First-principles data

## (110) ordered PbSe0.6Te0.4 surface (C2/m, no. 12), 8.3 Å thick
HSE06@PBE results
E_vac − E_CBM: 3.56 eV

## (11-20) ordered Mg0.5Cd0.5Te surface (P3m1, no. 156), 4.6 Å thick
HSE06@PBE results
E_vac − E_CBM: 2.93 eV

## Pb3SnO4 (Pm, no. 6), sheet, 1L
PBE0@PBE results
remark: doubtful
E_vac − E_CBM: 2.14 eV

## InTe (P6_3/mmc, no. 194), sheet, 2-layer slab
PBE+D3 results
E_vac − E_CBM: 4.04 eV